DFT results

[r²SCAN+rVV10 with HSE06 band edges] MoSi2(001) [I4/mmm] on a ScNiBi(100) [F-43m] substrate (remark: this method failed a lab check: a barrier's change between two metals on one substrate): barrier height Φ_Bn = 0.23 eV, barrier height Φ_Bp = -0.02 eV
[r²SCAN with hybrid band edges] Tm0.7Al0.3O0.91N0.39 gate dielectric on SiGe3 (remark: a learned potential made the glass; this method failed its lab check; 4f levels left out): CBO (Tm0.7Al0.3O0.91N0.39 minus SiGe3) = 2.014 eV, VBO (barrier for holes from SiGe3 into Tm0.7Al0.3O0.91N0.39) = 1.37 eV
[r²SCAN+rVV10 with HSE06 band edges] TaB(001) [Cmcm] on a ZrO2(111) [Fm-3m] substrate (remark: this method failed a lab check: a barrier's change between two metals on one substrate): barrier height Φ_Bn = 0.90 eV, barrier height Φ_Bp = 4.10 eV
[r²SCAN+rVV10 with HSE06 band edges] Re(0001) [P63/mmc] on a ZrO2(110) [Pca21] substrate (remark: this method failed a lab check: a barrier's change between two metals on one substrate): barrier height Φ_Bn = 1.79 eV, barrier height Φ_Bp = 3.71 eV